Simulation summary

| Compound | Space group | Theory | Mean Bader charge (V) [e] | Mean Bader charge (Mo) [e] | Mean Bader charge (Ru) [e] |
|---|---|---|---|---|---|
| V3Mo3Ru | #11 | r2SCAN | 0.70 | -0.23 | -1.42 |